compound	symmetry	theory	remark	highest Γ-point phonon frequency [1/cm]
In6P5As	Cm	GFN1-xTB (tight binding)	without LO-TO splitting	343